formula & space group & system & functional & remark & result \\
\hline
Si & P63/mmc, no. 194 & Si-site Al substitution at the I3 (T2) fault lying in the (0001) plane, charge -1, relative to its site in the bulk & HSE06 on r2SCAN geometries (VASP) & not checked against measurements & site energy (1.2 Å from the fault's middle, in hexagonal stacking) 0.022 eV; site energy (2.0 Å from the fault's middle, in cubic stacking) 0.031 eV; site energy (5.1 Å from the fault's middle, in hexagonal stacking) 0.022 eV \\
V_O in a-In-Zn-O (In:Zn = 1:5) & - & 150-atom sample no. 2, Fermi level at the conduction band minimum, against ½O2 & HISS & a learned potential made the glass; not checked against measurements; a lower path may be missing & lowest formation energy plus long-range migration barrier (charge +2) 4.23 eV \\
clean NiSi(010) surface (indexed in Pnma with b as the shortest axis) & - & C atom (in C4H10Al; bonded to 2 H, C and Al) of reacted AlEt3 (split into C4H10Al (on Ni) and C2H5 (on Si)), coverage 0.89 per nm² & r2SCAN+rVV10 & the thin slab distorts; the surface is metastable, as it has a lower form; other products may be lower & bond length C-H 1.10 Å; bond length C-C 1.53 Å; bond length C-Al 1.97 Å; height above the adsorbate-free surface's top heavy atom 3.5 Å \\
amorphous indium gallium zinc oxide with an atomic ratio of In:Ga:Zn = 4:1:1 & - & In atom (bonded to 5 O and 1 H; to 6 O without the defect; 1.84 Å from the defect) at an O vacancy holding one H (charge -1; as H on metal; the missing O was bonded to 1 In and 2 Ga; nearest metals Zn at 1.7 Å, In at 1.8 Å, In at 2.3 Å, In at 2.4 Å and Ga at 3.5 Å) & HSE06 on r2SCAN geometries & such values missed their lab check, which had only other elements; a learned potential made the glass; metals trap two of the electrons, and in HSE06 such forms are almost never as stable as charge +1 & quadrupole coupling C_Q of ¹¹⁵In -59 MHz \\
gaseous GaH2(NEtMe) & - & name: (ethylmethylamido)dihydridogallium & PBE0-D3(BJ)//ωB97X-D3(BJ) & not checked against measurements; the ion is at best metastable & adiabatic electron affinity 0.04 eV; anion vertical detachment energy 0.77 eV \\
gaseous In(MeCp)Me & - & name: methyl(methylcyclopentadienyl)indium & binary-encounter-Bethe (BEB) theory on Hartree-Fock orbitals with an ωB97M-V threshold & not checked against measurements & total electron-impact ionization cross section at 50 eV 20.2 Å²; total electron-impact ionization cross section at 70 eV 21.2 Å²; total electron-impact ionization cross section at 100 eV 20.5 Å²; total electron-impact ionization cross section at 200 eV 16.2 Å²; total electron-impact ionization cross section at 500 eV 9.59 Å²; total electron-impact ionization cross section at 1000 eV 5.85 Å² \\
α-quartz SiO2(0001) with 9.7 geminal silanols per nm² & - & - & HSE06//r2SCAN+rVV10 & a thin slab's edges, which may be those of its other face & valence band maximum relative to the vacuum level -9.29 eV; conduction band minimum relative to the vacuum level -1.64 eV \\
SiO2 on Si3N4 & - & Si atom (bonded to 4 N at 1.71 to 1.84 Å; 3.1 Å from the defect's centre; 6.9 Å into the amorphous Si3N4 from the interface) at an N vacancy (charge -2; spin moment 1 μB; 4.6 Å into the amorphous Si3N4 from the interface) in a stack & PBEsol ΔSCF on HSE06 geometries & atoms' shifts narrowly missed their lab check; one small model of the interface; atoms move off their sites; the frozen core made Si's shifts 12% too large in test molecules & initial-state part of the Si 2p shift (relative to the same atom without the defect) -1.18 eV; final-state (screening) part of the Si 2p shift (relative to the same atom without the defect) -0.07 eV \\
clean ruthenium (0001) surface & - & MoO2Cl2 adsorbed on a full inhibitor layer of butanethiol (bound by BuSH → C4H9S* + ½ H2; 5.7 per nm²), less one molecule per cell,, 1.57 nm² cell & transition-state theory on rev-vdW-DF2//r2SCAN+rVV10 & not checked against measurements; it binds more strongly between the inhibitors; the adsorbed precursor is ionized, so this holds only at about one per cell; with estimated vibrations & Arrhenius activation energy of molecular desorption (400 °C) 0.67 eV; log10 of the rate constant of molecular desorption in s⁻¹ (250 °C) 9.9; log10 of the rate constant of molecular desorption in s⁻¹ (400 °C) 11.4; log10 of the rate constant of molecular desorption in s⁻¹ (550 °C) 12.3 \\
amorphous InGaZnO4 quenched at 3 K/ps & - & O atom (bonded to 1 Ga and 2 Zn; 3.26 Å from the defect) at an O vacancy (charge +2; the missing O was bonded to 2 In, 1 Ga and 1 Zn; nearest metals In at 2.4 Å, In at 2.5 Å, Zn at 2.5 Å, Ga at 2.9 Å and Ga at 3.4 Å) & r2SCAN & such values missed their lab check; a learned potential made the glass & quadrupole coupling C_Q of ¹⁷O 5.10 MHz; field-gradient asymmetry η 0.21 \\
the reaction SiCl2CH3* → CH3* + SiCl2* on Si-terminated MnP-type RhSi(011) (axes b < a < c) & - & - & rev-vdW-DF2 & not checked against measurements & reaction energy (each species adsorbed separately) -0.48 eV \\
the gas-phase ion-pair formation e⁻ + GeH(NH2)2 → GeH(NH2)⁺ + NH2⁻ + e⁻ & - & - & ωB97M-V//ωB97X-D3(BJ) & not checked against measurements & thermochemical threshold energy at 0 K 9.83 eV \\
amorphous indium gallium zinc oxide with an atomic ratio of In:Ga:Zn = 1:3:2 & - & Ga atom (neighbours O at 1.81, 1.83 and 1.84 Å; nearest metal Ga at 2.77 Å; 1.84 Å from the defect) with the most spin in its sphere at an O vacancy (charge +1; the missing O was bonded to 1 In and 2 Ga; nearest metals Ga at 1.8 Å, Ga at 1.8 Å, In at 2.5 Å, Ga at 3.0 Å and Zn at 3.2 Å) & LAK on r2SCAN geometries & not checked against measurements; a learned potential made the glass; the isotropic part lacks core polarization; this form is never the stable one in HSE06 & isotropic ⁶⁹Ga hyperfine coupling 968 MHz; principal ⁶⁹Ga hyperfine value (smallest in size) 896 MHz; principal ⁶⁹Ga hyperfine value (middle in size) 903 MHz; principal ⁶⁹Ga hyperfine value (largest in size) 1105 MHz \\
OSG network (SiCOH) of composition Si27C18O45H54 with 1.5 silicon atoms per CH3 group & - & one H2O molecule, at one cell's lowest site, centred 2.92 Å from the nearest atom of the undisturbed glass, closest contact H to O 2.07 Å & rev-vdW-DF2 on r2SCAN+rVV10 geometries & not checked against measurements; the glass is a bond-switching model & solution energy (from the free gas, negative if bound) -0.38 eV \\
Ru2Si & Pnma, no. 62 & chlorine substitutional on silicon & RPBE & not checked against measurements & formation energy relative to that of Cl's most stable site (extreme Ru-rich limit, where a native defect costs no energy) 0.00 eV; formation energy relative to that of Cl's most stable site (extreme Si-rich limit, where a native defect costs no energy) 1.34 eV; formation energy relative to that of Cl's most stable site (chemical potentials midway between their two extremes) 0.36 eV \\
Al3Y & P63/mmc, no. 194 & antisite yttrium on the aluminum sublattice & LAK + defect scattering theory & not checked against measurements & residual resistivity in the dilute limit (averaged over directions) 43.1 μΩ cm per at.% \\
one Sb atom on free-standing monolayer 1H-MoS2 with two S vacancies, one in each face and as close as they can be & - & - & rev-vdW-DF2 on r2SCAN+rVV10 geometries & the same calculation in r2SCAN+rVV10 missed its lab check & binding energy (at its deepest site, against the free atom, positive if bound) 3.03 eV; energy relative to the free atom (at the transition state for passing through) 0.68 eV; energy relative to an adatom on the pristine sheet (at its deepest site) -2.54 eV; energy relative to an adatom on the pristine sheet (at the transition state for passing through) 1.17 eV \\
breakup of the free negative ion WH3⁻ into WH2 and H⁻ fragments & - & - & ωB97M-V//ωB97X-D3(BJ) & not checked against measurements & dissociation energy at 0 K 3.04 eV \\
HfCl3* on Hf/N-terminated HfN(100) & - & - & RPBE//rev-vdW-DF2 & the same calculation in rev-vdW-DF2 missed its lab check on binding energies & harmonic free energy of adsorption at 10 Pa (200 °C) -1.09 eV; harmonic free energy of adsorption at 10 Pa (300 °C) -0.80 eV; harmonic free energy of adsorption at 10 Pa (400 °C) -0.52 eV \\
Si46N32C26H28 model of a-SiCN:H at 21 at% H & - & reaction Si-H + NH3 → Si-NH2 + H2 of one molecule with one Si-H bond, at one 1.47 Å bond picked as typical, with the attacked Si bonded to 1 H, 2 N and 1 C, and the leaving H to 1 Si, in the product & r2SCAN+rVV10 & the glass is a bond-switching model & distance from the attacked Si to the molecule's N 1.72 Å \\
gas-phase dissociation InMe3(NHMe2)⁻ (in loosely held pieces) → InMe3⁻ + HNMe2 & - & - & ωB97M-V//ωB97X-D3(BJ) & not checked against measurements; the ion is at best metastable; a dipole-bound anion wouldn't show in this basis & dissociation energy at 0 K 0.25 eV \\
(100) TiO2/SnO2 SL (anatase) & - & 1 and 1 cation planes in turn, stress-free, space group Pmma, the ideal anatase cell's axes & PBEsol on r2SCAN+rVV10 geometries & not checked against measurements & mean Born effective charge of O along a -2.65 e; mean Born effective charge of O along b -2.56 e; mean Born effective charge of O along c -2.43 e \\
the gas-phase dissociative ionization e⁻ + Ta(iPr)Cl4 → Ta(iPr)Cl3 + Cl⁺ + 2 e⁻ & - & - & ωB97M-V//ωB97X-D3(BJ) & not checked against measurements & thermochemical threshold energy at 0 K 16.75 eV \\
unsupported (001) nanosheet comprising 6 cationic layers of orthorhombic Pca21-HfO2 & - & polar axis c, with 2 × (F⁻ added on the positive face and O replaced by F on the negative face) per 26 Å² cell, faces named by its polarization as cut & HSE06 on r2SCAN+rVV10 geometries & not checked against measurements; the film left that phase as it relaxed, and what it became depends on the search; the k-mesh can miss a band edge & ionisation energy (polarization's positive face) 8.31 eV; ionisation energy (polarization's negative face) 8.31 eV; electron affinity (polarization's positive face) 2.66 eV; electron affinity (polarization's negative face) 2.66 eV; theoretical band gap (counting any surface states) 5.65 eV \\
dissociative ionization of gaseous GeHBr3 into GeHBr2 + Br⁺ + 2 e⁻ by electron impact & - & - & r2SCAN-D4//ωB97X-D3(BJ) & not checked against measurements & thermochemical threshold energy at 0 K 15.04 eV \\
an extra Cu atom in amorphous SrTiO3 & - & charge +2, mean over cells & DD-PBE0 on r2SCAN geometries & not checked against measurements; a learned potential made the glass & barrier to migrate 10 Å from its lowest site 2.22 eV \\
the gas-phase oxidative addition W(CO)5 + HCl → WHCl(CO)5 & - & - & transition-state theory with Eckart tunneling on PW6B95-D3(BJ)//ωB97X-D3(BJ) & the same calculation in ωB97M-V missed its lab check on rates; overstated, as the saddle lies below the reactants; may be far slower at low pressure & log10 of the rate constant in cm³ molecule⁻¹ s⁻¹ (100 °C, high-pressure limit) -10.3; log10 of the rate constant in cm³ molecule⁻¹ s⁻¹ (200 °C, high-pressure limit) -10.8; log10 of the rate constant in cm³ molecule⁻¹ s⁻¹ (300 °C, high-pressure limit) -11.0; log10 of the rate constant in cm³ molecule⁻¹ s⁻¹ (400 °C, high-pressure limit) -11.2 \\
amorphous Ga-Zn-O with Ga:Zn = 1:1 & - & Zn atom (bonded to 4 O; 3.89 Å from the defect) at interstitial H (charge +1; as a hydroxyl; nearest metals Ga at 2.2 Å, Zn at 2.4 Å, Zn at 2.5 Å, Zn at 2.6 Å and Ga at 2.7 Å) & HSE06 on r2SCAN geometries & such values missed their lab check; a learned potential made the glass & quadrupole coupling C_Q of ⁶⁷Zn 9.9 MHz \\
amorphous Si3N4 surface with 4.3 NH2 nm⁻² and 4.3 NH nm⁻² & - & reaction N-H* + Hf(NMe2)4 → N-Hf(NMe2)3* + HNMe2 (Hf(NMe2)4 = tetrakis(dimethylamido)hafnium) at a full inhibitor layer of butanoic acid (bound by nPrCOOH + NH2* → C4H7O2* + NH3; 4.3 per nm²), less one molecule per cell,, 1.16 nm² cell, gas at 10 Pa & transition-state theory on r2SCAN+rVV10 & not checked against measurements; an unconfirmed saddle; its edge-sharing tetrahedra may be unusually reactive; one patch of a glass that a learned potential made; the separated products may be too high; the slab has a lower form; with estimated vibrations & log10 of the net rate per site in s⁻¹, ignoring competing reactions (150 °C) -20.5; log10 of the net rate per site in s⁻¹, ignoring competing reactions (250 °C) -17.8; log10 of the net rate per site in s⁻¹, ignoring competing reactions (350 °C) -16.0 \\
Si–Si bond-breaking reaction in H2O solution between the HF2⁻ anion and an edge SiH(OH)-Si unit of the H-saturated Si10 cage representing a silicon (100) facet & - & 3 further explicit waters, etchant at 1 mol/L, associative path & r2SCAN-D4/SMD//B3LYP-D4 & this method missed its lab check; the change with temperature is unreliable; the vibrations don't confirm a saddle & log10 of the Eyring rate per bond in s⁻¹ (80 °C, 1 mol/L of etchant) 3.8 \\
Si–H oxidation reaction of Si(OH)F2-H with the HO2⁻ ion in aqueous solution & - & 3 further explicit waters, etchant at 1 mol/L, multistep oxidation & ωB97M-V/SMD//B3LYP-D4 & this method missed its lab check & Gibbs energy of the reactant complex relative to the separated reactants (25 °C) -28.2 kJ/mol; Gibbs energy of the intermediate relative to the separated reactants (adduct, 25 °C) -44.3 kJ/mol; Gibbs energy of the product complex relative to the separated reactants (25 °C) -496.5 kJ/mol \\
amorphous In-Ga-O with In:Ga = 2:1 & - & O atom (bonded to 2 In and 1 Ga; 2.69 Å from the defect) at interstitial H (charge -1; as H on metal; nearest metals Ga at 1.5 Å, Ga at 2.6 Å, Ga at 2.9 Å, In at 2.9 Å and In at 3.3 Å) & HSE06 on r2SCAN geometries & such values missed their lab check; a learned potential made the glass; usually not the lowest form at this charge; includes a lasting rearrangement of the glass & quadrupole coupling C_Q of ¹⁷O 6.06 MHz \\